First-principles data

Calculations on dissociation of adsorbed CH3C(CH3)CH3 into CH3C(CH2)CH3* and H* on Al-terminated RuAl(100) with optB88-vdW//rev-vdW-DF2 (remark: the same calculation in rev-vdW-DF2 missed its lab check) yield an energy barrier for the surface reaction from the adsorbed initial state of 1.39 eV.

With transition-state theory on PBEsol with r2SCAN+rVV10's prefactor, we obtain for a single Cu adatom at a B-type step on Cu(111) with Ge in every other edge site (remark: the same calculation in r2SCAN+rVV10 missed its lab check on barriers; the added element's arrangement is assumed; only a scale, as the barrier is under 3 kT) an adatom jump rate per path on the terrace at 250 °C of 2.3e+11 s⁻¹ and an adatom jump rate per path on the terrace at 400 °C of 3.8e+11 s⁻¹.

Calculations on Al(CH3)2Cl adsorbed on Mo(111) with rev-vdW-DF2 yield a ΔZPE of adsorption of -0.01 eV, a net Bader charge of the adsorbate of -0.35 e, an adsorption-induced work function change at a coverage of one adsorbate per 1.2 nm² of -0.24 eV and a highest adsorbate normal-mode frequency (harmonic approximation) of 2986 cm-1.

Calculations on an isolated H adatom on the bare AlN(10-10) surface with r2SCAN+rVV10 (remark: not checked against measurements) yield an energy change on adsorbing an isolated atom on the surface (negative if bound) of -2.562 eV.

Calculations on the reaction OH* + phenol → OPh* + H2O on methylated amorphous SiO2 with 2.8 Si-CH3/nm² and 1.4 OH/nm² (model of SiOCH) (1.45 nm² cell) with r2SCAN+rVV10 (remark: not checked against measurements; one patch of a glass that a learned potential made; the slab may have a lower form) yield a ΔE, separated reactants → adsorbed products of -0.57 eV, a reaction energy to the fully separated products, referenced to the separated reactants of -0.26 eV and a byproduct desorption energy, E_des of 0.31 eV.

With RPBE//r2SCAN+rVV10, we obtain for gaseous In(NMe2)3 (remark: only r2SCAN+rVV10 has a lab check's verdict) an energy change on forming the dimer from two monomers, per dimer of -0.92 eV.

With ωB97M-V//r2SCAN+rVV10 with a CCSD(T) cluster correction, we obtain for the etch step (*Si)GeH2F + HF(g) → *SiH + GeH2F2(g) (HF breaking the last Ge-Si back bond) on Si(111) with one H on each top Si atom (1.15 nm² cell) (remark: r2SCAN+rVV10 missed its lab check on barriers) an energy barrier from the adsorbed state of 2.15 eV, a ΔETS (relative to the separated reactants) of 1.77 eV and a transition-state energy relative to the adsorbed products of 2.05 eV.

Calculations on (cyclopentadienyl)tris(dimethylamido)hafnium adsorbed on a full inhibitor layer of butyl(dimethylamino)dimethylsilane (bound by SiMe2(nBu)(NMe2) → SiC8H20N* + ½ H2; 2.0 per nm²) on bare W(110) (1.48 nm² cell) with optB88-vdW//r2SCAN+rVV10 (remark: not checked against measurements) yield an energy of molecular adsorption, with negative values meaning bound of -1.23 eV.

With rev-vdW-DF2, we obtain for the reaction Ni(Me-amd)* → Ni* + Me-amd* on Al/Ni-terminated NiAl(110) precovered with 5.3 Al(CH3) per nm² (0.94 nm² cell, Me-amd: N,N'-dimethylacetamidinate) (remark: this method puts whole depositions too far uphill; an adsorbed state may be short-lived) a reaction energy at infinite separation of the adsorbed species of -0.57 eV.

Calculations on v_Hf in hafnon (HfSiO4) (net spin 1 μB at charge -1 and 0 μB at charge -2) with HSE06 + one-dimensional multiphonon theory (remark: one charge is never the lowest (negative U); the carrier changes its orbital on the way; from an extrapolated curve; near or past the s-wave limit, so it only shows fast capture; such values missed their lab check badly, and real capture can be far faster) yield a hole-capture cross section of the -2 charge state at room temperature, direct multiphonon process of 5.5e-13 cm², a hole-capture cross section of the -2 charge state at 150 K, direct multiphonon process of 9.6e-13 cm², a hole-capture cross section of the -2 charge state at 450 K, direct multiphonon process of 4.2e-13 cm², a direct multiphonon rate coefficient for hole capture at room temperature into the defect with initial charge q = -2 of 3.4e-06 cm³/s and an Ea of the hole-capture cross-section σp(T) around 300 K (initial charge state q = -2) of -0.02 eV.

Calculations on the reaction N-H* + MoO2Cl2 → N-MoO2Cl* + HCl at a full inhibitor layer of phenol (bound by phenol → C6H5O* + H*; 1.7 per nm²) on amorphous Si3N4 with 4.3 NH2 and 4.3 NH per nm² (1.16 nm² cell, gas at 10 Pa) with transition-state theory on rev-vdW-DF2//r2SCAN+rVV10 (remark: not checked against measurements; its edge-sharing tetrahedra may be unusually reactive; one patch of a glass that a learned potential made; the slab has a lower form; with estimated vibrations) yield a log10 of the site-normalized net reaction rate in s⁻¹ at 250 °C, with competing channels neglected of -0.1, a log10 of the site-normalized net reaction rate in s⁻¹ at 400 °C, with competing channels neglected of -0.2 and a log10 of the site-normalized net reaction rate in s⁻¹ at 550 °C, with competing channels neglected of -0.2.

Calculations on H2/Al3Sc(111) with mixed Al/Sc termination with RPBE//rev-vdW-DF2 (remark: the same calculation in rev-vdW-DF2 missed its lab check on binding energies) yield a G_ads (harmonic), 10 Pa, 200 °C of 0.85 eV, a G_ads (harmonic), 10 Pa, 300 °C of 1.03 eV and a G_ads (harmonic), 10 Pa, 400 °C of 1.21 eV.

Calculations on a substrate-free HfO2 film 5 cation layers thick, cut parallel to the (111) plane of the cubic Fm-3m crystal (with 4 H2O taken up on each face per 44 Å² cell) with LDA on r2SCAN+rVV10 geometries (remark: not checked against measurements) yield a bulk energy of the parent phase with respect to monoclinic P21/c bulk of 166.0 meV per cation.

Calculations on Cd_Si in 4H-SiC (on the hexagonal site of Si, net spin 2 μB at charge 0 and 1 μB at charge -1) with DFT (r2SCAN) (remark: such values missed their lab check) yield a PL FWHM (0 K, electron capture, initial charge 0) of 0.29 eV and a photoluminescence linewidth at 0 K for recombination of a valence-band hole with the defect in charge state -1 of 0.30 eV.

Calculations on gaseous P(O)H⁺ (doublet, cation of: hydridooxophosphorus) with ωB97X-D3(BJ) yield an interatomic distance d(P-O) of 1.455 Å, an interatomic distance d(P-H) of 1.470 Å and a H–P–O angle of 107 °.

Calculations on the replacement of H2O by Cl⁻ in aqueous [InCl5(H2O)]²⁻ to form [InCl6]³⁻ with LC-ωPBE-D3(BJ)/SMD//B3LYP-D4 with no outer waters (remark: the same calculation in ωB97M-V/SMD missed its lab check; the method's mean absolute error on like measurements is 8.8 log units) yield a binding constant expressed as log10 K at 25 °C of -1.5.

Calculations on the gas-phase protolysis Ga(CH3)3 + N2H4 → Ga(NH2NH)(CH3)2 + CH4 with CCSD(T)//ωB97X-D3(BJ) yield a ΔHr(T = 298 K) of -69.0 kJ mol⁻¹.

Calculations on the surface reaction CH3C(C)C(CH2)O* + O* ⟶ CH3C(C)C(CH)O* + OH* on the Ru(0001) slab with harmonic transition-state theory on RPBE//rev-vdW-DF2 yield a log10 of the forward rate coefficient in s⁻¹ per surface site at 200 °C, for unit coverages of the reactants of -5.5, a log10 of the forward rate coefficient in s⁻¹ per surface site at 300 °C, for unit coverages of the reactants of -2.2, a log10 of the forward rate coefficient in s⁻¹ per surface site at 400 °C, for unit coverages of the reactants of 0.1 and a 300 °C reverse rate constant per site at unit coverages, log10(k/s⁻¹) of 0.8.

With ωB97M-V with measured sublimation enthalpies, we obtain for IrH(CO)4(g) + 2 O2(g) → Ir(s) + 4 CO2(g) + (1/2) H2(g) (remark: this method missed its lab check) a reaction enthalpy at 298 K of -10.04 eV.

With rev-vdW-DF2//r2SCAN+rVV10, we obtain for the reaction Si2H6(g) → SiH3* + SiH3* (dissociative adsorption; SiH3 goes to the Si atom and SiH3 to the Ge atom) at two neighbouring rebonded atoms at a step's foot (bare Si and bare Ge) on otherwise H-passivated Si(001)-2×1 surface with rebonded SB steps (4.73 nm² cell) (remark: r2SCAN+rVV10 missed its lab check on barriers) an energy barrier measured from the adsorbed state of 0.37 eV, an energy of the transition state above the separated reactants of -0.35 eV and a ΔE‡_rev of 2.11 eV.

With HSE06 (relaxed in HSE06) + transition-state theory with r2SCAN prefactors, we obtain for interstitial H in amorphous In-Ga-Zn oxide (In:Ga:Zn = 3:1:1) (168-atom sample no. 5) (remark: a learned potential made the glass; the activation energy is too high, to judge by measurements) an Ea of defect diffusion in charge state +1, 100–400 °C of 1.31 eV and a log10 of the frequency factor D0 for diffusion in cm²/s, charge +1, 100–400 °C of -0.6.

Calculations on V_O near the a-Al2O3/bixbyite-In2O3(001) interface (0.0 Å into the bixbyite In2O3 from interface 1, total charge +1, reaction: H in the O vacancy → the vacancy + H on a nearby anion) with DFT (r2SCAN) (remark: one path at one site in one model; not checked against measurements) yield an activation barrier in the forward direction of 1.93 eV.

Calculations on the OH⁻ + RhCl2 fragmentation channel of gas-phase RhCl2(OH)⁻ with ωB97M-V//ωB97X-D3(BJ) (remark: not checked against measurements) yield a dissociation energy (T = 0 K) of 4.10 eV.

Calculations on N on O's site next to a vacancy of Zn in wurtzite ZnO (P63mc) (charge +1, spin 1, about C1 symmetry, nucleus: O with 1 N at 1.24 Å, part of the defect, 1.24 Å from the atom with the most spin) with hybrid DFT (HSE06) yield a ¹⁷O isotropic hyperfine coupling constant of -36.9 MHz, a ¹⁷O anisotropic hfi parameter (A∥ − a)/2 of 39.8 MHz, an oxygen-17 quadrupole coupling constant (QCC) of -5.77 MHz, an electric field gradient asymmetry parameter of 0.07, a Voronoi spin population of the atom of 0.858 electrons and a s-projected spin magnetization within the atom's PAW sphere of 0.014 electrons.

With RPBE//r2SCAN+rVV10, we obtain for the etch step *AuF2 + *F → AuF3(g) (the Au is an adatom, and takes F from the terrace) on Au(111) with a terrace F coverage of 0.9 nm⁻² (1.16 nm² cell) (remark: not checked against measurements) an activation energy Ea of 0.64 eV, a transition-state energy relative to the adsorbed products of 0.27 eV and an overall barrier including desorption (largest rise from any state to a later one) of 1.93 eV.

Calculations on Cl_i defect in amorphous In-Ga-Zn oxide, cation ratio In:Ga:Zn = 5:1:6 (at a site where it rests at charge -1 as a chloride ion, with Cl bonded to Zn at 2.44 Å, Zn at 2.49 Å, In at 2.63 Å, In at 2.68 Å, Fermi level at the conduction band minimum, against ½Cl2) with DD-PBE0 (remark: a learned potential made the glass; not checked against measurements; one site in one model) yield a ΔEf (charge -1) of 0.00 eV.

Calculations on an O atom (bonded to 3 Ga; 2.84 Å from the defect) at interstitial H (charge +1; as a hydroxyl; nearest metals Ga at 2.4 Å, Ga at 2.5 Å, Ga at 3.0 Å, Ga at 3.3 Å and Ga at 3.4 Å) in amorphous Ga2O3 with HSE06 on r2SCAN geometries (remark: such values missed their lab check; a learned potential made the glass) yield a C_Q(¹⁷O) of 6.21 MHz.

With HSE06 ΔSCF on r2SCAN geometries, we obtain for a Ga atom (with a share of the trapped electrons; neighbours O at 1.92, 1.93 and 1.99 Å; nearest metal Zn at 2.52 Å; 1.44 Å from the defect) at an O vacancy (charge 0; the missing O was bonded to 1 In, 1 Ga and 1 Zn; nearest metals Ga at 1.4 Å, Zn at 1.6 Å, In at 2.4 Å, Ga at 3.1 Å and In at 3.4 Å) in In-Ga-Zn oxide (amorphous, 1:3:2 metal atomic ratio) (remark: not checked against measurements; a learned potential made the glass) a Ga 2p BE shift vs. mean Ga BE of the defect-free film of -0.23 eV.

Calculations on an O atom (bonded to 1 In and 3 Zn; 2.76 Å from the defect) at interstitial H (charge +1; as a hydroxyl; nearest metals Zn at 2.4 Å, Zn at 2.5 Å, Zn at 2.6 Å, In at 2.7 Å and Zn at 2.9 Å) in amorphous InGaZnO4 (a-InGaZnO4) with HSE06 on r2SCAN geometries (remark: such values missed their lab check; a learned potential made the glass; includes a lasting rearrangement of the glass) yield a C_Q(¹⁷O) of 2.27 MHz.

With transition-state theory with Eckart tunneling on ωB97M-V//ωB97X-D3(BJ), we obtain for the bimolecular gas-phase abstraction step H + MoO2I2 → MoO2I + HI (remark: not checked against measurements; in ωB97M-V at 300 °C it's limited by collisions, so only an upper bound; part of the path wasn't followed, so the barrier may be higher; a far lower saddle may exist; overstated, as the saddle lies below the reactants) a log10 P_rxn (per collision, T = 100 °C, high-pressure limit) of 0.0, a log10 P_rxn (per collision, T = 200 °C, high-pressure limit) of 0.0, a log10 P_rxn (per collision, T = 300 °C, high-pressure limit) of 0.0 and a log10 P_rxn (per collision, T = 400 °C, high-pressure limit) of 0.0.

Calculations on the reaction P=O + H2O → P(OH)-OH of one molecule with one P=O bond in borophosphosilicate glass with three B and two P to 14 Si (modelled as Si28B6P4O75) (at one 1.45 Å bond picked for a low transition state, with the attacked P bonded to 4 O, and the double bond's O to 1 P) with r2SCAN+rVV10 (remark: barely checked against measurements; the glass is a bond-switching model; other bonds change too; probably about 0.2 eV too low, to judge by coupled cluster on molecules; the highest of 2 saddles; includes the molecule's move from another atom, where it may react more easily; a higher saddle may lie on the way) yield an activation energy relative to the molecule's lowest-energy state next to the bond of 0.66 eV.

With transition-state theory on optB88-vdW//r2SCAN+rVV10, we obtain for the reaction C2H2N3* + H* → triazole at a full inhibitor layer of 1,2,4-triazole (bound by triazole + OH* → C2H2N3* + H2O; 2.7 per nm²) on a-Al2O3 (7.2 OH/nm²) (1.11 nm² cell) (remark: r2SCAN+rVV10 missed its lab check on layers' densities and losses; one patch of a glass that a learned potential made; the slab has a lower form; with estimated vibrations) a base-10 logarithm of the forward rate constant in s⁻¹ at 250 °C of -7.6.